Computed values

RbK2InCl4 [P2/m], under biaxial strain of +0.75% in the (001) plane
functional: HSE06
calculated minimum direct band gap: 4.417 eV

SrZnSeO5 [C2/c]
functional: HSE06
calculated minimum direct band gap: 2.790 eV

MgCdZnO3 [P63mc]
functional: HSE06
calculated minimum direct band gap: 2.100 eV

LiGaGe [F-43m]
functional: HSE06
calculated minimum direct band gap: 0.702 eV